DFT results

Formula	Case	Functional	Remark	Result
pristine (001) facet of monoclinic-phase ZrO$_{2}$	ordered monolayer of the thiol C6H6S (R-SH → RS* + H*, R = phenyl, H* on a surface anion)	r²SCAN+rVV10 on rev-vdW-DF2 geometries	this kind of calculation missed its lab check	most favorable packing density by energy per molecule (2.48 or 3.73) 2.48 molecules/nm²
uncoated wurtzite-phase ZnO (10$\bar{1}$0)	ordered monolayer of the thiol C6H5F9S (R-SH → RS* + H*, R = 1H,1H,2H,2H-perfluorohexyl, H* on a surface anion)	optB88-vdW on rev-vdW-DF2 geometries	this kind of calculation missed its lab check	surface coverage that minimizes the energy per molecule (out of 1.99, 2.39 and 2.98) 1.99 molecules/nm²
bare tetragonal SrTiO3(001), TiO2-ended	ordered monolayer of the amine C8H19N (R-NH2 → RNH2*, R = octyl)	optB88-vdW on rev-vdW-DF2 geometries	this kind of calculation missed its lab check	most favorable packing density by energy per molecule (3.3 or 4.95) 3.30 molecules/nm²
unmodified copper (100)	ordered monolayer of the sulfonic acid C6H6O3S (R-SO3H → RSO3* + ½ H2, R = phenyl)	rev-vdW-DF2	this kind of calculation missed its lab check	surface coverage that minimizes the energy per molecule (out of 3.94, 4.51 and 5.26) 3.94 molecules/nm²